Computed values

Formula	Symmetry	System	Functional	Remark	Mean outward shift of the defect site's first shell of neighbours [Å]	Largest shift of a host atom [Å]
Al2Ga2NP3	P3m1	neutral N_Al defect (next to 4 P), 32-atom supercell	r²SCAN	-	-0.223	0.313
KSrRhH6	F-43m	neutral H vacancy, 36-atom cell	r²SCAN	-	0.014	0.058
Ge5Ni2Pt3Ti5	C2	neutral Va_Ti defect (site 2 of 3), 30-atom supercell	r²SCAN	-	-0.021	0.114
Ir2Rh9Co	P4/mmm	neutral Ir vacancy, 48-atom cell	r²SCAN	not the ground state	-0.019	0.040
AlPt5Si	P4/mmm	neutral Va_Pt defect (12-fold site), 28-atom supercell	r²SCAN	-	-0.047	0.064
Mo2Ta3W3	Amm2	neutral Va_Mo defect (next to 2 Mo, 4 Ta and 2 W), 32-atom supercell	r²SCAN	-	-0.044	0.072
NbV2	Fd-3m	neutral Nb_V defect, 24-atom supercell	r²SCAN	-	0.059	0.059
AlGa2Sb3	Pmm2	neutral Va_Sb defect (site 1 of 4), 24-atom supercell	r²SCAN	-	-0.160	0.591
Ga2IrZr	Cmcm	neutral Ga_Ir defect, 32-atom supercell	r²SCAN	-	0.069	0.129
Nb4NiP	P4/mcc	neutral P_Ni defect, 24-atom supercell	r²SCAN	-	0.008	0.017
ScAg2GaS4	I-4	neutral Ag vacancy (site 1 of 2), 32-atom cell	PBEsol	-	-0.124	0.139
CuIn4Pd	I422	neutral Va_Cu defect, 24-atom supercell	r²SCAN	-	-0.038	0.051
Mg2O4Pd	Imma	neutral Va_O defect (next to 3 Mg and 1 Pd), 56-atom supercell	r²SCAN	-	0.083	0.251
HfSe5Te5Ti4	P3m1	neutral Va_Ti defect (site 2 of 4), 45-atom supercell	r2SCAN+D3(BJ)	-	-0.098	0.173
ordered Ga0.25Al0.75N	Cc	neutral Ga_Al defect (site 3 of 3), 32-atom supercell	r²SCAN	-	0.046	0.052
AgCu2	C2/m	neutral Cu_Ag defect (12-fold site), 36-atom supercell	r²SCAN	-	-0.035	0.067